| crystal | system | functional | remark | binding energy (positive if bound) relative to interstitial F 7.3 Å into the 4H-SiC (Fermi level at the VBM of 4H-SiC) [eV] | binding energy (positive if bound) relative to interstitial F 7.3 Å into the 4H-SiC (Fermi level at mid-gap of 4H-SiC) [eV] | binding energy (positive if bound) relative to interstitial F 7.3 Å into the 4H-SiC (Fermi level at the CBM of 4H-SiC) [eV] |
|---|---|---|---|---|---|---|
| C dangling bond with three Si neighbors and an added F atom near the polar 4H-SiC/SiO₂ interface | 0.9 Å deep in 4H-SiC, interface 2, C-face (0001̄) 4H-SiC/SiO₂ | r2SCAN | one site in one model; the site was built around H, so may be tight; a lower structure may be missing; not checked against measurements | 3.37 | 3.44 | 1.03 |